First-principles data

r2SCAN0 predicts that Al3AsNP (space group No. 156) (under an applied pressure of 16 GPa) has a volume of 15.3 Å³/atom.
HSE06 gives AlLuOY2 (space group No. 123) (under an applied pressure of 5 GPa) a volume of 19.5 Å³/atom.
LAK predicts that Cd2SeTe2Zn (space group No. 119) has a volume of 32.6 Å³/atom.
LDA gives InSbTe3 (space group No. 36) a volume of 31.2 Å³/atom.